DFT results

* Al4La3Ge2 (C2/m, no. 12): GGA-PBEsol lattice parameter along the a axis 11.45 Å, b lattice parameter 4.325 Å, unit-cell edge length c 8.665 Å, calculated density 5.281 g/cc, mean distance to the closest neighbouring atom 2.748 Å, interaxial angle β in the conventional cell 100.9 degrees
* Pt2SnV2Se10 (Cm, no. 8): r²SCAN+D3(BJ) lattice parameter along the a axis 22.28 Å, b lattice parameter 3.669 Å, unit-cell edge length c 8.410 Å, calculated density 7.087 g/cc, mean distance to the closest neighbouring atom 2.504 Å, interaxial angle β in the conventional cell 107.3 degrees
* W2MoReS8 (Imm2), Bi substituting for W, 1 in 4: r²SCAN+rVV10 lattice parameter along the a axis 3.316 Å, b lattice parameter 24.21 Å, unit-cell edge length c 5.664 Å, average distance from the dopant site to its 6 nearest neighbors 2.619 Å, atomic volume change ΔΩ/Ω0 5.019 %
* SnSrF6 (P312, no. 149): HSE lattice parameter along the a axis 5.558 Å, unit-cell edge length c 5.290 Å